Simulation summary

rhombohedral Al₇Sb₅As₂ (#160) | MACE-MPA-0 (machine-learned potential) (remark: without LO-TO splitting) | highest-frequency Γ mode without LO–TO splitting: 328 1/cm
rhombohedral Mg₃Pb₄S₇ (#166) | PET-MAD-S 1.6 (machine-learned potential) | average volume per atom: 23 Å3/atom
Sr2MgH6 (P-3m1) | M06-SX | average volume per atom: 12 Å3/atom
orthorhombic Sr₂TaNO₃ (#71), under an applied pressure of 8 GPa | DFT (LDA) | computed lowest direct bandgap: 0.454 eV